At the HSE06 level, interstitial H near the interface of SiO2 on 4H-SiC(11-20) (1.8 Å into the amorphous SiO2 from interface 1, bonded to 1 O at charge +1, bonded to 1 O at charge -1) (remark: one site in one model; the H stays a proton, with its electrons on the stack's own atoms; this method missed its lab check) shows an isotropic C1̄3 hyperfine coupling of the atom with the most spin at charge state 0 of 98.6 MHz.